Calculated properties

[r2SCAN+rVV10] clean molybdenum (110) surface, full inhibitor layer of aniline (bound by aniline → C6H6N* + ½ H2), in-plane cell area 1.54 nm², areal density of 2.6 molecules/nm²: widest opening diameter with the most weakly bound molecule removed = 4.7 Å, surface coverage θ from the molecules' van der Waals radii = 0.93, D_max of the openings in the layer = 1.1 Å, mean thickness of the molecular layer, from the surface to each molecule's top atom = 2.8 Å